Simulation summary

When a defect pair of substitutional Ba on the Hf site and substitutional Ba on the Hf site (BaHf–BaHf) in monoclinic hafnium oxide [P21/c] (charge state 0, at the O site coordinated by 3 Hf at 2.04–2.14 Å) is calculated with r²SCAN, the mean Bader charge per atom for 2 O atoms lying 4.4 Å from the defect center is -1.36 e and the mean Bader charge per atom for 2 O atoms lying 5.7 Å from the defect center is -1.33 e. We ran r2SCAN on r2SCAN+rVV10 geometries on an O atom (in CHO; bonded to C, and to Si of the surface) of reacted CO (turned into CH2NO (with NH2 from the slab, on Si)) on α-cristobalite SiO2(101) slab carrying 4.9 NH2 per nm² of surface (adsorbed at an areal density of 0.61/nm²) (remark: one of several forms of this termination; the surface is metastable, as it has a lower form; other products may be lower) and found that its net Bader charge of the oxygen atom in the ground state is -1.40 e, its Bader charge of O with the core hole (hole charge included) is -0.80 e and its Bader electrons gained by the adsorbate upon core-hole creation (overestimates the charge transfer) is 0.41.